At the HSE06 on r2SCAN geometries level, an O atom (bonded to 2 In and 2 Zn; 3.87 Å from the defect) at interstitial H (charge -1; as H on metal; nearest metals Zn at 1.6 Å, Zn at 1.7 Å, In at 3.2 Å, In at 3.4 Å and Zn at 3.4 Å) in a-InGaZnO4 at a low density of 5.53 g/cm³ (remark: such values missed their lab check; a learned potential made the glass; usually not the lowest form at this charge; the sign means little, as η is near 1) shows a quadrupole coupling C_Q of ¹⁷O of -0.97 MHz.